monoclinic ThLaSe4Cl4 [C2] by HSE06+D3(BJ) -> electronic density of states near the Fermi level (within about 0.4 eV) 0.086 states/eV per atom, frequency of the highest optical mode at Γ in the computed cell 323.1 cm^-1